Crystal, Symmetry, Method, Result
MgAl2Ga, I-4m2, DFT (LDA), DOS within ~0.2 eV of EF 0.360 states/eV per atom; mean Fermi velocity ⟨vF⟩ 12.54 10⁵ m/s
CaHgGe, P63/mmc, DFT-r2SCAN, DOS within ~0.2 eV of EF 0.120 states/eV per atom